Calculated properties

* an isolated pair of neutral Y and Pt atoms, lowest electronic state found, spin-unrestricted: scalar-relativistic r2SCAN S² expectation value at an internuclear distance of 0.8 Å 3.75, S² expectation value at an internuclear distance of 0.9 Å 0.77, S² expectation value at an internuclear distance of 1 Å 0.77, S² expectation value at an internuclear distance of 1.1 Å 0.76, S² expectation value at an internuclear distance of 1.2 Å 0.76, S² expectation value at an internuclear distance of 1.3 Å 0.76
* Xe–Tl pair (neutral atoms, isolated), lowest-lying state found, unrestricted orbitals: scalar-relativistic r2SCAN S² expectation value at an internuclear distance of 0.9 Å 0.76, S² expectation value at an internuclear distance of 1 Å 0.77, S² expectation value at an internuclear distance of 1.1 Å 0.77, S² expectation value at an internuclear distance of 1.2 Å 0.76, S² expectation value at an internuclear distance of 1.3 Å 0.76, S² expectation value at an internuclear distance of 1.4 Å 0.76